Calculated properties

amorphous oxide of Ga and Zn in the atomic ratio 5:1, O atom (bonded to 3 Ga; 2.92 Å from the defect) at an O vacancy (charge +2; the missing O was bonded to 2 Ga and 2 Zn; nearest metals Ga at 2.2 Å, Ga at 2.4 Å, Zn at 2.5 Å, Zn at 2.8 Å and Ga at 3.4 Å)
functional: HSE06 on r2SCAN geometries
remark: such values missed their lab check; a learned potential made the glass
NQCC C_Q for ¹⁷O: 5.25 MHz

amorphous In-Zn oxide (In:Zn = 1:1), O atom (bonded to 3 In and 1 Zn; to 2 In and 1 Zn without the defect; 3.82 Å from the defect) at an O vacancy (charge 0; the missing O was bonded to 1 In and 3 Zn; nearest metals In at 1.9 Å, Zn at 2.0 Å, Zn at 2.3 Å, Zn at 2.4 Å and In at 2.9 Å)
functional: DFT (r2SCAN)
remark: such values missed their lab check; a learned potential made the glass; it may ionize in a larger cell
NQCC C_Q for ¹⁷O: 3.06 MHz
electric field gradient asymmetry parameter: 0.24

amorphous oxide with a metal composition of In:Ga:Zn = 1:1:2, O atom (bonded to 2 In and 2 Zn; 3.72 Å from the defect) at an O vacancy (charge 0; the missing O was bonded to 1 Ga and 2 Zn; nearest metals Zn at 1.6 Å, Ga at 1.6 Å, Zn at 2.1 Å, Zn at 3.3 Å and Ga at 3.3 Å)
functional: LAK on r2SCAN geometries
remark: such values missed their lab check; a learned potential made the glass; includes a lasting rearrangement of the glass
NQCC C_Q for ¹⁷O: -2.92 MHz

amorphous In-Zn oxide (In:Zn = 5:1), O atom (bonded to 3 In and 1 Zn at 2.02 to 2.21 Å), defect-free, quenched sample 7
functional: HSE06 on r2SCAN geometries
remark: such values missed their lab check; a learned potential made the glass
NQCC C_Q for ¹⁷O: 2.05 MHz

amorphous In-Ga oxide (In:Ga = 1:2), O atom (bonded to 1 In and 2 Ga; 3.72 Å from the defect) at interstitial H (charge -1; as a hydroxyl; nearest metals Ga at 2.5 Å, In at 2.7 Å, Ga at 2.8 Å, Ga at 3.0 Å and In at 3.1 Å)
functional: LAK on r2SCAN geometries
remark: such values missed their lab check; a learned potential made the glass; metals trap two of the electrons, and in HSE06 such forms are almost never as stable as charge +1
NQCC C_Q for ¹⁷O: 5.26 MHz

amorphous In-Ga-Zn oxide (In:Ga:Zn = 1:4:1), O atom (bonded to 3 Ga; 3.14 Å from the defect) at an O vacancy holding one H (charge -1; as H on metal; the missing O was bonded to 1 In, 1 Ga and 1 Zn; nearest metals Ga at 1.7 Å, In at 2.0 Å, Zn at 2.2 Å, Ga at 3.2 Å and Ga at 3.7 Å)
functional: DFT (r2SCAN)
remark: such values missed their lab check; a learned potential made the glass; metals trap two of the electrons, and in HSE06 such forms are almost never as stable as charge +1
NQCC C_Q for ¹⁷O: 4.36 MHz
electric field gradient asymmetry parameter: 0.52

amorphous oxide of In and Zn in the atomic ratio 1:2, O atom (neighbours Zn at 1.99 Å (which has 4 O), Zn at 2.01 Å (4 O), Zn at 2.01 Å (4 O), In at 2.08 Å (4 O); 2.63 Å from the defect) at an O vacancy (charge 0; the missing O was bonded to 2 In and 1 Zn; nearest metals In at 1.6 Å, Zn at 1.6 Å, In at 2.1 Å, Zn at 2.9 Å and Zn at 3.2 Å)
functional: DFT (r2SCAN)
remark: such values missed their lab check; a learned potential made the glass
NQCC C_Q for ¹⁷O: 2.26 MHz
electric field gradient asymmetry parameter: 0.74

amorphous oxide with a metal composition of In:Ga:Zn = 5:1:6, O atom (bonded to 3 In and 1 Zn at 2.03 to 2.34 Å), defect-free, melt-quenched sample 5
functional: HSE06 on r2SCAN geometries
remark: such values missed their lab check; a learned potential made the glass
NQCC C_Q for ¹⁷O: -3.54 MHz